DFT results

Task: estimate the r²SCAN result for Ga₃MnNi₄ (P4/mmm).
Answer: formation energy -0.36 eV/atom

Q: What does r²SCAN give for LaHfSbO6 (P312)?
A: The formation energy is -2.95 eV/atom.

Q: What does r²SCAN give for La₄N₄OSr (I4/m)?
A: The formation energy is -1.81 eV/atom.

Q: What does r²SCAN give for Bi₃O₁₄Ru₄Y (R-3m)?
A: The formation energy is -1.53 eV/atom.